Simulation summary

[GGA-PBEsol] LuCuO₂(11-20) surface (space group R-3m), 3.4 Å thick film: E_vac − E_VBM = 4.95 eV
[HSE06+D3] Zr3S3Se2Te (space group Cm), sheet, 1 layer: E_vac − E_VBM = 5.57 eV
[HSE] CsRb2MgBr5 (space group Immm), (100) surface, 7.9 Å film: E_vac − E_VBM = 5.85 eV
[r²SCAN] ordered ZnSe₀.₂Te₀.₈(010) surface (space group Cm), 8.5 Å thick film: E_vac − E_VBM = 5.54 eV
[r²SCAN] SnZnO₂(001) surface (space group P-1), 13.3 Å thick film: E_vac − E_VBM = 5.44 eV
[r2SCAN+rVV10] InGaSeTe (space group P6₃mc), 2D slab, number of layers: 3 (remark: doubtful): E_vac − E_VBM = 5.89 eV
[PBEsol+U] zinc metavanadate (ZnV₂O₆) (space group Amm2), (110)-oriented surface, 5.6 Å thick film: E_vac − E_VBM = 7.41 eV
[GGA-PBEsol] BeZn3S4 (space group I-42m), (100) surface, 7.8 Å film: E_vac − E_VBM = 6.30 eV